Computed values

formula & symmetry & theory & result \\
\hline
SnHgAg$_2$Se$_3$S & Cm, monoclinic & G0W0@r2SCAN (with r2SCAN's spin-orbit coupling added) & calculated lowest direct energy gap at the G0W0 level including spin–orbit interaction 0.36 eV; calculated difference between the direct and fundamental band gaps (G0W0+SOC) 0.02 eV \\
niobium nickel silicide NbNiSi & Pnma, orthorhombic & r2SCAN meta-GGA & G-modulus 105 GPa; Young's modulus 272 GPa \\